We ran PBEsol ΔSCF on r2SCAN+rVV10 geometries on a C atom (bonded to 3 H and Si; one of 3 alike) of intact adsorbed SiMe3(NMe2) on bare W(110) (coverage 0.88 per nm²) (remark: its lab check passed, but had no case like this; the hole is probably overscreened in this small cell; a charge-transfer final state, so the main line may lie higher) and found that its C 1s core-electron binding energy (CEBE) from E_F on a scale anchored to one measured line is 285.11 eV.
When 3-layer GaSe with AbbA BccB CaaC stacking (stacking written from the bottom layer up, anion sites capitalized) is calculated with optB86b-vdW (remark: not checked against measurements), the in-plane lattice constant held at the single-layer value is 3.773 Å, the interlayer binding energy per unit area per interface is 18.71 meV Å⁻², the electrostatic potential step Δφ across the slab (vacuum above minus below) is -47.2 mV and the out-of-plane dipole moment per unit area P_2D (positive upward) is -0.418 pC/m.